Calculated properties

| crystal | symmetry | system | functional | remark | result |
|---|---|---|---|---|---|
| (0001)-oriented β-Si$_{3}$N$_{4}$ with 6.0 NH$_{2}$ and 6.0 NH surface species per nm² | - | band of the antisymmetric Hf-N stretch of NH2 bonded to Hf (2 modes per cell) at the reacting site before the step N-H* + N-Hf(NH2)3* → (N)2Hf(NH2)2* + NH3 (earlier: HfCl4 binds at N-H and loses Cl as HCl, then NH3 replaces the grafted group's Cl with NH2, releasing HCl (three times)), slab model with a cell area of 1.5 nm² | DFT-PBEsol | - | average length of the bonds undergoing the stretching vibration 2.100 Å |
| a free-standing (10-10) film of 6 cation layers cut from wurtzite (P63mc) GaN | - | 2×1 cell, bare, doped with 1 Y for Ga per 33 Å² cell, dopants in the second cation layer | r2SCAN+rVV10 | not checked against measurements; the k-mesh can miss a band edge | depth of the valence band maximum below the vacuum level of the face near the dopants 5.38 eV; ionization energy at the surface far from the dopants 5.94 eV; electron affinity of the surface near the dopants 3.58 eV; depth of the conduction band minimum below the vacuum level of the far face 4.14 eV; computed VBM–CBM gap (counting any surface states) 1.80 eV |
| SiF$_{3}$N(CH$_{3}$)$_{2}$* dissociating to N(CH$_{3}$)$_{2}$* + SiF$_{3}$* on Mo/Si-terminated tetragonal MoSi$_{2}$ (110) | - | - | RPBE//rev-vdW-DF2 | not checked against measurements | energy change of the surface reaction, each species adsorbed on its own -0.62 eV |
| Si(111):F with one F per top Si | - | etch step (*Si)3SiF + NF3(g) → (*Si)2SiF2 + *Si(NF2) (NF3 breaking the Si-Si back bond), in-plane supercell area: 1.15 nm2 | RPBE//r2SCAN+rVV10 | not checked against measurements; a ligand bridges two atoms, which the equation doesn't show; other bonds change too | reaction energy ΔE$_{r}$ from the isolated reactants to the product 0.34 eV |
| bare monoclinic ZrO2(-111) | - | C atom (in C12H10Co2O6; bonded to O and Co; one of 5 alike) of reacted dicobalt hexacarbonyl tert-butylacetylene (rearranged), coverage 0.75 per nm² | r2SCAN ΔSCF on r2SCAN+rVV10 geometries | not checked against measurements; other products may be lower; less sure, as electrons probably drifted into a level that the hole pulls down | core-level C 1s binding-energy shift (relative to C bonded to O and Co in gaseous CCTBA, a mean over 6 such atoms) -0.29 eV; final-state (screening) part of the C 1s shift (relative to C bonded to O and Co in gaseous CCTBA, a mean over 6 such atoms) -1.02 eV |
| gaseous NiOCl2 | - | - | r2SCAN-D4//ωB97X-D3(BJ) | the singlet is spin-contaminated, so the true gap may be twice this | energy of the singlet relative to the quintet 58.9 kJ/mol |
| aqueous cleavage of the Si-O bond of Si(OH)3-OB(OH)3⁻ (a cluster model of borosilicate glass) by H3PO4 with H3O⁺ | - | 3 more waters included explicitly, 1 mol dm⁻³ etchant with its components already associated, proceeds associatively | ωB97M-V/C-PCM//B3LYP-D4 | this method missed its lab check; the change with temperature is unreliable | base-10 logarithm of the per-bond Eyring rate in s⁻¹ at 80 °C and a pre-associated etchant concentration of 1 mol L⁻¹ 4.3; base-10 logarithm of the per-bond Eyring rate in s⁻¹ at 160 °C and a pre-associated etchant concentration of 1 mol L⁻¹ 5.7 |
| transition state of the gas-phase protolysis Ta(N(CH3)2)5 + CH3OH → Ta(N(CH3)2)4(CH3O) + HN(CH3)2 | - | reaction path with spin multiplicity 1 | ωB97X-D3(BJ) | - | distance between the Ta and N atoms of the bond being broken 2.23 Å; Mayer bond order (MBO) of the Ta–N bond being broken 0.64; distance between the H and O atoms of the bond being broken 1.11 Å; Mayer bond order (MBO) of the H–O bond being broken 0.60; incipient Ta–O bond distance 2.29 Å; forming-bond Ta-O Mayer BO 0.46 |
| clean (0001)-oriented α-Al$_{2}$O$_{3}$ surface | - | F atom (bonded to Si) of intact adsorbed SiF2, θ = 0.73 nm⁻² | r2SCAN ΔSCF on r2SCAN+rVV10 geometries | its lab check passed, but had no case like this; partly dissociated, with a bond stretched by over 18%; at best metastable, as a reacted form is lower | F 1s BE (vs. E$_{vac}$ of the adsorbate-free surface, one-point calibration to experiment) 690.87 eV |
| isolated O atom on the clean (101) surface of anatase-phase TiO$_{2}$ | - | - | rev-vdW-DF2 | the same calculation in r2SCAN+rVV10 missed its lab check on barriers | ΔE$_{hop}$, second easiest direction 1.339 eV |
| interstitial In in a-SiCN:H with 21 at.% H | - | charge state +2, ground-state site in each structural model, averaged over models | DFT (r2SCAN) | this method missed its lab check; the glass is a bond-switching model; the guest binds to a flaw of the glass in some cells; charge or spin leaves the guest in some cells | separation of the indium atom from its closest neighbor 2.51 Å |
| magnesium oxide MgO | Fm$\bar{3}$m, No. 225 | substitutional hafnium impurity at the magnesium site, q = +1, S = 1/2, n$_{def}$ = 1 × 10²⁰ cm⁻³, no scattering by free electrons or holes | r2SCAN + T-matrix and Boltzmann transport | this method missed its lab check on dopants that give free carriers; leaves out scattering by the defect's spin or reorientation | mode-averaged phonon scattering rate at 2 THz due solely to defect-induced mass disorder 8.5 ns⁻¹; mode-averaged phonon scattering rate at 3 THz due solely to defect-induced mass disorder 320 ns⁻¹; mode-averaged phonon scattering rate at 4 THz due solely to defect-induced mass disorder 230 ns⁻¹; mode-averaged phonon scattering rate at 6 THz due solely to defect-induced mass disorder 48 ns⁻¹; mode-averaged phonon scattering rate at 8 THz due solely to defect-induced mass disorder 27 ns⁻¹; mode-averaged phonon scattering rate at 12 THz due solely to defect-induced mass disorder 22 ns⁻¹ |
| SiO$_{2}$/Si$_{3}$N$_{4}$ | - | Si atom (bonded to 1 O at 1.62 Å and 3 N at 1.73 to 1.79 Å; bonded to the added O; 3.1 Å into the amorphous Si3N4 from the interface) at interstitial O (charge 0; 2.9 Å into the amorphous Si3N4 from the interface) in a stack | r2SCAN ΔSCF on HSE06 geometries | atoms' shifts narrowly missed their lab check; one small model of the interface; atoms move off their sites; the frozen core made Si's shifts 12% too large in test molecules | Si 2p BE shift (reference: mean peak position inside the amorphous Si$_{3}$N$_{4}$, defect absent) 0.67 eV |
| quartz-type GeO$_{2}$ | - | substitutional magnesium impurity at the germanium site, net magnetization 1 μB (q = +1), 0 μB (q = 0) | hybrid DFT (HSE06) | it has rearranged away from the named sites; the same atoms are lower as another defect | total mass-weighted distortion ΔQ (+1/0) 3.05 amu^½ Å; ΔR$_{max}$ between charge states +1 and 0 0.29 Å |
| AlAs (F-43m) with Be on 6.25% of the Al sites (1.4×10²¹ cm⁻³) | - | periodic array of neutral dopants, at the undoped r2SCAN lattice, no spin-orbit coupling | TASK on r2SCAN geometries | the same calculation in HSE06 missed its lab check | m*$_{h}$,opt 0.568 mₑ; bare plasma energy 1.82 eV |
| interstitial H near the interface of Al2SiO5 on GaN(0001) | - | 3.9 Å into the GaN from interface 1, the Ga face, (0001), of GaN against Al2SiO5, bonded to 1 N at charge +1, bonded to 3 Ga at charge -1 | DFT (r2SCAN) | one site in one model; one charge is only metastable; the H stays a proton, with its electrons on the stack's own atoms; the same calculation in HSE06 missed its lab check | thermodynamic charge-state transition energy (+1/0) from the valence band top of GaN 2.85 eV |